Crystal  System  Functional  Remark  Result
Si(110)/SiO₂ interface with interstitial Na, graded model  1.59×10¹⁴ cm⁻²  HSE06  includes band bending; an idealized interface; this method failed its lab check  ΔV_dopant (electron energy, SiO₂ − Si) -1.80 eV
Sb-for-Ge or Sb-for-Si substitution at the heterointerface of SiO₂ on (001)-oriented Si₀.₇₅Ge₀.₂₅  1.66×10¹⁴ cm⁻²  r2SCAN  includes band bending; an idealized interface; this method failed its lab check  ΔV_dopant (electron energy, SiO₂ − Si₀.₇₅Ge₀.₂₅) -0.65 eV